LAK predicts that a neutral native tin interstitial in SnC (space group #156) (30-atom cell, C-rich) (remark: doubtful: it includes the strain energy of another functional's geometry) has a formation enthalpy of 7.95 eV.
r²SCAN predicts that TaWCo9Cu (space group #160) has an a-axis lattice constant of 5.073 Å and a lattice constant c of 18.59 Å.